Al₂GaBP₄ (Amm2), Si_Al defect, 1 of 8 replaced by HSE06 -> calculated widest gap near the Fermi level 1.505 eV, calculated gap between filled and empty levels 0.000 eV
AgLi₂AsS₄ (I4̄2m), (100)-oriented surface, film thickness 13.9 Å by GAM -> ionization energy 5.95 eV
Ga2Al3As3Sb2 (Imm2) by HSE06 -> energy of formation -0.41 eV/atom
RuW₄V₅, (101)-oriented film, t_film ≈ 9 Å, surface ∥ parent {510}_cubic, outermost V → Ta by LDA -> work function 3.54 eV
Tl₅LaS₄ (C2/m), (100)-oriented surface, film thickness 16.6 Å by HSE06 -> electron affinity 3.36 eV
NiAs-type AlP, Sb_Al defect, 1 of 18 replaced by LAK -> density of states within about 0.4 eV of the Fermi level 0.083 states/eV per atom
stibioclaudetite (SbAsO₃), Si_Sb defect, 1 of 8 replaced by HSE06+D3(BJ) -> calculated widest gap near the Fermi level 2.938 eV, calculated gap between filled and empty levels 2.938 eV, net spin moment of the cell 1 μB, largest spin moment on one atom 0.143 μB
WSi₅C₆ (P2), N_C defect (next to 3 Si and 1 W), 1 of 12 replaced by BEEF-vdW (remark: doubtful: it includes the strain energy of another functional's geometry) -> substitution energy -0.30 eV
In₂Ti₆O (Fm3̄m), (111)-oriented surface, film thickness 19.1 Å by HSE06 (remark: doubtful: it includes the strain energy of another functional's geometry) -> surface energy 2.19 J/m2
Pd2B (Pnnm), (010) surface, 12.7 Å film by r2SCAN -> work function 4.49 eV
SbAsP₆ (Pm) by LDA -> density of states within about 0.4 eV of the Fermi level 0.213 states/eV per atom
Pb₄SSe₂Te (P1̄), V_S (q = 0) defect, 32-atom supercell by PBEsol -> calculated gap between filled and empty levels 0.179 eV
TlKCl₂ (R3m) by r2SCAN+SOC (remark: doubtful) -> mean electron mass 3.62 m_e
CdBa, (110)-oriented film, slab thickness of about 9 Å by HSE06 -> density of states within about 0.2 eV of the Fermi level 0.651 states/eV per atom
AgPtZr₄ (P4/mmm), Zr_Ag (q = 0) defect, 24-atom cell, chemical potentials of the pure elements by r2SCAN -> defect formation energy 0.97 eV
K2Cd2SSe2 (C2/m) by SevenNet-l3i5 (machine-learned potential) -> shear modulus (Hill average) 8.19 GPa, Young's modulus (Hill average) 21.34 GPa, highest zone-centre vibration of the computed cell 296.0 cm⁻¹, Poisson's ratio (Hill average) 0.303, longitudinal speed of sound in a polycrystal 2.788 km/s, transverse speed of sound in a polycrystal 1.483 km/s
ZrLiSe₂ (P3̄m1) by r2SCAN -> density of states within about 0.2 eV of the Fermi level 0.406 states/eV per atom, mean Fermi velocity 5.165 10⁵ m/s
Sc4Ag2ZnGa (R-3m), (11-20) surface, 4.7 Å film by LDA -> density of states within about 0.2 eV of the Fermi level 1.346 states/eV per atom
Bi₂SrS₆ (P3̄1m) by HSE06 -> energy of formation -0.26 eV/atom
V₂Mn₂O₇ (P1̄), Vac_O (q = 0) defect (4-fold site), 66-atom cell, chemical potentials of the pure elements by r2SCAN+rVV10 (remark: doubtful: it includes the strain energy of another functional's geometry) -> defect formation energy 4.42 eV
Sn₃AsTe₂ (C2/m), (001)-oriented surface, film thickness 6.6 Å by HISS+SOC -> work function 4.87 eV
Ba3YHf2O9 (P-3m1), neutral Ba vacancy (site 1 of 2), 30-atom cell by HSE06 -> density of states within about 0.4 eV of the Fermi level 0.625 states/eV per atom
CoTaZrSi₂ (I4̄m2), Zn_Co defect, 1 of 5 replaced by PBEsol -> substitution energy 0.47 eV
Ga₉Ag₂Mg₃ (C2/m) by r2SCAN+SOC -> density of states within about 0.4 eV of the Fermi level 0.259 states/eV per atom